Simulation summary

clean Ru(0001), H2O adsorbed on a full inhibitor layer of diethyl sulfide (bound by Et2S → C2H5S* + C2H5*; 2.5 per nm²), 1.57 nm² cell by transition-state theory on r²SCAN+rVV10 (remark: this method missed its lab check on layers' densities and losses; the reference surface relaxed to a lower form) => Arrhenius activation energy of molecular desorption (250 °C) 0.45 eV, log10 of the prefactor of molecular desorption in s⁻¹ (250 °C) 16.1, log10 of the rate constant of molecular desorption in s⁻¹ (150 °C) 10.7, log10 of the rate constant of molecular desorption in s⁻¹ (250 °C) 11.7, log10 of the rate constant of molecular desorption in s⁻¹ (350 °C) 12.4, log10 of the rate constant of molecular desorption in s⁻¹ (450 °C) 12.9
amorphous HfO2 with a surface F density of 6.7 nm⁻², tricarbonyl(trimethylenemethane)ruthenium adsorbed, 1.19 nm² cell by rev-vdW-DF2//r²SCAN+rVV10 (remark: not checked against measurements; one patch of a glass that a learned potential made; the slab has a lower form) => molecular adsorption energy (negative if bound) -0.80 eV
clean TiN(100), reaction RuO4 → RuO3* + O* at a full inhibitor layer of benzaldehyde (bound by benzaldehyde → benzaldehyde*; 2.2 per nm²), less one molecule per cell,, 1.78 nm² cell, gas at 10 Pa by transition-state theory on optB88-vdW//r²SCAN+rVV10 (remark: not checked against measurements; from a constrained structure, not a true saddle; its electronic state is in doubt; other bonds change too; with estimated vibrations) => log10 of the reverse rate constant in s⁻¹ (250 °C) -2.4
clean W(110), reaction C8H17S* + H2O → OctSH + OH* at a full inhibitor layer of 1-octanethiol (bound by OctSH → C8H17S* + ½ H2; 6.1 per nm²), 1.48 nm² cell by RPBE//r²SCAN+rVV10 (remark: r2SCAN+rVV10 missed its lab check on layers' densities and losses) => reaction energy (from the separated reactants to the adsorbed products) 1.72 eV, reaction energy (from the separated reactants to the separated products) -0.83 eV, reaction energy (from the separated reactants to the separated products, with the surface annealed) -1.28 eV, desorption energy of the gaseous product -2.55 eV
bare Cu(111), reaction [C6H5FN]* + HfCl4 → Cl* + [C6H5FN]HfCl3 at a full inhibitor layer of FC6H4NH2 (bound by FC6H4NH2 → C6H5NF* + ½ H2; 5.4 per nm²), 1.48 nm² cell by optB88-vdW//r²SCAN+rVV10 (remark: not checked against measurements; a surface atom is drawn up, over an unknown barrier) => reaction energy (from the separated reactants to the separated products) 1.81 eV
amorphous SiO2 surface bearing 4.1 OH groups per nm², reaction O-H* + HfCl4 → O-HfCl3* + HCl at a full inhibitor layer of (dimethylamino)dimethyl(3,3,3-trifluoropropyl)silane (bound by SiMe2(C2H4CF3)(NMe2) + H* → SiC5H10F3* + C2H7N; 2.1 per nm²), 1.45 nm² cell by optB88-vdW//r²SCAN+rVV10 (remark: not checked against measurements; one patch of a glass that a learned potential made; the slab has a lower form) => transition-state energy (relative to the separated reactants) 0.09 eV, activation barrier (from the adsorbed state) 0.83 eV, shift of the transition-state energy by the inhibitor (inhibited less uninhibited surface, each at its best site) 0.78 eV, reaction energy (from the separated reactants to the adsorbed products) -0.18 eV, reaction energy (from the separated reactants to the separated products) 0.02 eV
Ge(100) (2×1) reconstructed surface with every dimer atom capped by one H, reaction Ge-H* + MoCl5 → Ge-MoCl4* + HCl, 1.28 nm² cell, gas at 10 Pa by transition-state theory on rev-vdW-DF2//r²SCAN+rVV10 (remark: this method missed its lab check on sticking probabilities) => log10 of the reverse rate constant in s⁻¹ (250 °C) 9.1, log10 of the reaction probability per collision (250 °C) -1.0